Computed values

Task: estimate the PBE result for a B_C center (next to 3 Si and 1 Sn) in C₃GeSi₃Sn (space group P3m1) (1 of 12 replaced).
Answer: substitutional energy -1.4 eV

Q: What does AM05 give for a Sn_Sb center (3-fold site) in a sheet of S₃Sb₂ (1 of 12 replaced) (remark: doubtful: it includes the strain energy of another functional's geometry)?
A: The substitutional energy is 0.1 eV.

Task: estimate the PET-MAD-S 1.6 (machine-learned potential) result for Br substituting for Se (next to 2 Nb and 1 W) in NbWS3Se (space group P1) (1 in 4) (remark: doubtful: it includes the strain energy of another functional's geometry).
Answer: substitutional energy -0.3 eV

Q: What does WC give for a N_O center in MgO₂Zn (space group R3̄m) (+2.4% biaxial strain in the (0001) plane (cubic {111}), 1 in 14 substituted)?
A: The substitutional energy is 4.9 eV.

Task: estimate the LDA result for a Sb_Se center (site 1 of 2) in Cd₃Hg₃Se₂Te₄ (space group P1) (1 of 4 replaced) (remark: doubtful: it includes the strain energy of another functional's geometry).
Answer: substitutional energy 1.5 eV

Task: estimate the PBE+D4 result for As substituting for P in Ga2SbP (space group P-4m2) (1 in 8) (remark: doubtful: it includes the strain energy of another functional's geometry).
Answer: substitutional energy 0.1 eV

Task: estimate the PET-OMat-S+D3(BJ) (machine-learned potential) result for Ge substituting for In (5-fold site) in In2O3 (space group R3m) (1 in 14).
Answer: substitutional energy -0.6 eV

Q: What does r2SCAN+rVV10 give for a N_C center (next to 1 Hf and 3 Si) in C₂HfSi (space group R3m) (1 of 14 replaced) (remark: doubtful: it includes the strain energy of another functional's geometry)?
A: The substitutional energy is -1.2 eV.

Q: What does r²SCAN give for a Cl_C center (next to 3 Hf and 3 Zr) in C₃Hf₂Zr (space group P3̄m1) (1 of 12 replaced)?
A: The substitutional energy is 0.6 eV.

Task: estimate the revPBE+D3 result for a S_N center (site 4 of 4) in GeN₄Si₂ (space group P2₁/m) (1 of 16 replaced) (remark: doubtful: it includes the strain energy of another functional's geometry).
Answer: substitutional energy 4.0 eV

Q: What does PBEsol give for a Si_Al center in AlC₂InTi₆ (space group P4/mmm) (1 of 4 replaced)?
A: The substitutional energy is -0.4 eV.

Task: estimate the BLYP result for an Al_Si center (next to 2 Ge and 2 Si) in GeSi (space group I4̄m2) (1 of 15 replaced) (remark: doubtful: it includes the strain energy of another functional's geometry).
Answer: substitutional energy 0.0 eV

Q: What does PBEsol give for a Sb_Zr center in BaHfO₆SrZr (space group P4/mmm) (1 of 4 replaced) (remark: doubtful)?
A: The substitutional energy is 7.0 eV.

Q: What does PBE+D3(BJ) give for Sb substituting for Sn in TiSnS3Se (space group P3m1) (1 in 4)?
A: The substitutional energy is 1.0 eV.

Q: What does PBE give for a Cd_In center in AlGaIn₂O₆ (space group P6̄m2) (1 of 6 replaced) (remark: doubtful: it includes the strain energy of another functional's geometry)?
A: The substitutional energy is 2.7 eV.

Q: What does SevenNet-l3i5+D3(BJ) (machine-learned potential) give for a Ga_Sn center in S₄SnTi (space group P3m1) (1 of 4 replaced)?
A: The substitutional energy is 0.1 eV.

Task: estimate the PBE result for a C_N center (site 1 of 6) in AlIn₅N₆ (space group P3m1) (1 of 18 replaced).
Answer: substitutional energy 2.9 eV

Q: What does revTPSS give for a Si_B center in AlBSb₂ (space group R3m) (1 of 7 replaced) (remark: doubtful: it includes the strain energy of another functional's geometry)?
A: The substitutional energy is -0.6 eV.

Q: What does vdW-DF-cx give for a Zr_Sc center in B1 NSc (1 of 16 replaced) (remark: doubtful: it includes the strain energy of another functional's geometry)?
A: The substitutional energy is -0.3 eV.

Q: What does r2SCAN+D3(BJ)-ATM give for Bi substituting for Ta in TaWSSe3 (space group P3m1) (1 in 4) (remark: doubtful: it includes the strain energy of another functional's geometry)?
A: The substitutional energy is 4.6 eV.

Task: estimate the PET-OMat-S+D3(BJ) (machine-learned potential) result for an Ag_Hg center (site 1 of 2) in CdHg₄Te₅ (space group F222) (1 of 12 replaced).
Answer: substitutional energy 0.4 eV

Q: What does PBEsol give for a P_S center (next to 1 Mg and 3 Zn) in CdMg₂S₄Zn (space group R3m) (1 of 16 replaced)?
A: The substitutional energy is 2.6 eV.

Q: What does PBEsol give for a La_Sr center in GaGeHSr (space group P3m1) (1 of 9 replaced)?
A: The substitutional energy is -0.2 eV.

Task: estimate the PBE result for an Ag_Mg center in CdMgO₆Sn₂ (space group R3) (1 of 4 replaced).
Answer: substitutional energy 6.3 eV

Q: What does r²SCAN give for a Ge_Si center (site 1 of 8) in HfSi₄TiW₂ (space group Pm) (1 of 16 replaced)?
A: The substitutional energy is 0.6 eV.

Task: estimate the PET-OMat-S+D3(BJ) (machine-learned potential) result for a Zn_In center (next to 1 Ga and 3 Se) in Ga₂In₂SSe₃ (space group P3m1) (1 of 8 replaced).
Answer: substitutional energy 0.5 eV

Q: What does PBE give for a Bi_Pb center (next to 3 S and 3 Se) in Pb₅S₂Se₃ (space group C2/m) (1 of 15 replaced)?
A: The substitutional energy is 0.9 eV.

Q: What does WC give for a Cd_Zn center (next to 4 Se) in MgS₂Se₂Zn₃ (space group P3m1) (1 of 12 replaced) (remark: doubtful: it includes the strain energy of another functional's geometry)?
A: The substitutional energy is 0.4 eV.

Task: estimate the AM05 result for a B_Si center (site 2 of 2) in N₄Si₂Sn (space group P2₁/m) (1 of 8 replaced) (remark: doubtful: it includes the strain energy of another functional's geometry).
Answer: substitutional energy 3.1 eV

Q: What does PBE give for an Y_Hf center (site 1 of 2) in Hf₃O₈Zr (space group Amm2) (1 of 6 replaced)?
A: The substitutional energy is 2.1 eV.

Task: estimate the r2SCAN+D3(BJ)-ATM result for a N_C center in AlCV₂ MAX phase (space group P6₃/mmc) (1 of 8 replaced).
Answer: substitutional energy -1.3 eV

Task: estimate the LDA result for a Hf_Zr center in Ba₂O₆TiZr (space group Fm3̄m) (1 of 4 replaced) (remark: doubtful: it includes the strain energy of another functional's geometry).
Answer: substitutional energy -0.4 eV